DFT results

Q: What does MACE-MPA-0 (machine-learned potential) give for the (111) diamond-cubic Ge surface (space group Fd3̄m) (16.4 Å film with H-terminated surfaces)?
A: The surface energy relative to the bulk and H2 molecules is 0.289 J/m².

Q: What does revTPSS give for the (110) Si-I surface (5.8 Å film with H-terminated surfaces) (remark: doubtful: it includes the strain energy of another functional's geometry)?
A: The surface energy relative to the bulk and H2 molecules is 0.087 J/m².